First-principles data

Sn3Ge2 [Cm, no. 8], As at the Ge position (next to 3 Ge and 1 Sn), 1 in 12 by r²SCAN+SOC (remark: doubtful: it includes the strain energy of another functional's geometry) → substitution energy E_sub 0.3 eV
Ti3Zn2O [P4132], Al substituting for Zn, 1 in 8 by GGA-PBEsol → substitution energy E_sub -0.4 eV
Ni3Sb2As2 [P2_1/c, no. 14], Ag at the Ni position (8-fold site), 1 in 12 by r²SCAN+rVV10 (remark: doubtful: it includes the strain energy of another functional's geometry) → substitution energy E_sub 1.7 eV
YB6 [Pm-3m, no. 221], Nb at the Y position, 1 in 8 by GGA-PBEsol → substitution energy E_sub 3.9 eV
HgB4O7 [Pmn21], Si substituting for B (site 2 of 2), 1 in 16 by optB86b-vdW (remark: doubtful: it includes the strain energy of another functional's geometry) → substitution energy E_sub 0.2 eV
Ca4IrO6 [R-3c], F substituting for O, 1 in 24 by HSE06 hybrid DFT (remark: doubtful: it includes the strain energy of another functional's geometry) → substitution energy E_sub -1.2 eV
Au4Ag3Bi [Pmma, no. 51], Li at the Au position (site 1 of 2), 1 in 16 by r2SCAN meta-GGA → substitution energy E_sub -0.8 eV
Mg2Zn6S7Se [Pm, no. 6], P at the S position (site 1 of 7), 1 in 14 by GGA-PBEsol → substitution energy E_sub 2.4 eV
Ti3ZnCN [P-3m1, no. 164], Se at the C position, 1 in 8 by SevenNet-0 (machine-learned potential) → substitution energy E_sub 1.5 eV
TiMoSe3Te [P3m1, no. 156], S at the Se position (site 2 of 3), 1 in 12 by r²SCAN+rVV10 → substitution energy E_sub -0.3 eV
MgPd2Au5 [Pbam, no. 55], Ni at the Pd position, 1 in 8 by HSE06 hybrid DFT → substitution energy E_sub 1.1 eV
IrCu2 [P-3m1, no. 164], Co at the Cu position, 1 in 18 by GGA-PBEsol → substitution energy E_sub 0.5 eV
BaGaSnH [P3m1], As substituting for Sn, 1 in 9 by GGA-PBEsol (remark: doubtful) → substitution energy E_sub -0.2 eV
Ba2Ir3O9 [I23, no. 197], F at the O position (site 1 of 2), 1 in 18 by GGA-PBEsol → substitution energy E_sub -0.9 eV
ZrTe5 [Cmcm, no. 63], Bi at the Zr position, 1 in 6 by r²SCAN+rVV10 (remark: doubtful) → substitution energy E_sub 4.0 eV
Hf2TiInC [P2/m, no. 10], Cd at the In position, 1 in 6 by PET-OMat-S (machine-learned potential) → substitution energy E_sub 0.2 eV
cinnabar-type HgSe [P3_221, no. 154], Ir at the Hg position, 1 in 12 by MS1 (remark: doubtful: it includes the strain energy of another functional's geometry) → substitution energy E_sub 1.8 eV
Y2Ni12P7 [P-6, no. 174], Cl at the P position (3-fold site), 1 in 14 by HSE06 hybrid DFT (remark: doubtful: it includes the strain energy of another functional's geometry) → substitution energy E_sub 1.6 eV
V2Ir3Pt3 [P-6m2], Mo substituting for V (site 2 of 2), 1 in 6 by GGA-PBEsol → substitution energy E_sub 0.8 eV
Mg3ZnSi2O8 [P-3m1, no. 164], Ge at the Si position, 1 in 6 by PBEsol+D3 (remark: doubtful: it includes the strain energy of another functional's geometry) → substitution energy E_sub 3.5 eV
graphite (C) [P6_3/mmc, no. 194], substitutional S dopant (site 1 of 2), 1 in 48 by PET-MAD-S 1.6 (machine-learned potential) (remark: doubtful: it includes the strain energy of another functional's geometry) → substitution energy E_sub 4.4 eV
LaCo3Ga2 [P6/mmm, no. 191], Zn at the Ga position, 1 in 12 by SevenNet-l3i5 (machine-learned potential) → substitution energy E_sub 0.6 eV
Hf2TiPd2Ni2Sb4 [P1], Ag substituting for Ni (site 1 of 2), 1 in 6 by r²SCAN+rVV10 → substitution energy E_sub 1.6 eV
6R-TaS2 [R3m], Pt substituting for Ta (site 1 of 2), 1 in 8 by r²SCAN+SOC (remark: doubtful: it includes the strain energy of another functional's geometry) → substitution energy E_sub 3.1 eV
D019 YAl3 [P63/mmc], Si substituting for Al, 1 in 18 by r2SCAN meta-GGA → substitution energy E_sub 0.0 eV
Sr2Cu3Ga4Ge [P-4m2, no. 115], Sn at the Ge position, 1 in 4 by WC (remark: doubtful: it includes the strain energy of another functional's geometry) → substitution energy E_sub 0.1 eV
Sb4Te3 [R-3m, no. 166], Nb at the Sb position (6-fold site), 1 in 28 by GGA-PBEsol → substitution energy E_sub 0.3 eV
VIr3 [Pm-3m, no. 221], Au at the vanadium position, 1 in 8 by rev-vdW-DF2 (remark: doubtful: it includes the strain energy of another functional's geometry) → substitution energy E_sub 3.2 eV
TaRe3S4Te4 [R3m, no. 160], Sb at the S position (next to 3 Re), 1 in 16 by HSE06 hybrid DFT → substitution energy E_sub 1.8 eV
Y2C3N6 [P-1, no. 2], Au at the Y position, 1 in 6 by SG4 → substitution energy E_sub 9.3 eV
Ta4CoP [I422], As substituting for P, 1 in 4 by r²SCAN+SOC → substitution energy E_sub 1.2 eV
CaAl2SiO6 [Cc], Cd substituting for Al (4-fold site), 1 in 8 by r²SCAN+D3(BJ) (remark: doubtful: it includes the strain energy of another functional's geometry) → substitution energy E_sub 8.7 eV